First-principles data

Task: estimate the hybrid DFT (HSE06) result for the (110) orthorhombic InN₄Sc₂Y surface in No. 74 (4.6 Å thick layer).
Answer: ionization potential 4.10 eV